DFT results

## FeLa2LiO6 (R-3, rhombohedral), biaxially strained by -1.2% in the (0001) plane
PBEsol results
remark: doubtful: two programs disagree under PBEsol
computed band gap: 0.53 eV

## α-sodium hydroxide (Cmcm, orthorhombic)
PBEsol+D3(BJ) results
computed band gap: 2.77 eV

## ScBiSeTe2, 2D form
HSE03 results
computed band gap: 1.43 eV

## NiCoMn2 (Pmmm, orthorhombic), biaxially strained by -1% in the (001) plane
AM05 results
computed band gap: 0.00 eV

## ordered Cd0.75Hg0.25S0.75Se0.25 (P3m1, trigonal)
LDA results
computed band gap: 0.15 eV

## PbSiO4 (I-4m2)
r2SCAN results
computed band gap: 0.46 eV

## RuO4 (P-43n), +2.4% biaxial strain in the (111) plane, other dimensions held
rev-vdW-DF2 results
computed band gap: 2.40 eV

## FeMnSSe (R3m)
PBE results
computed band gap: 0.00 eV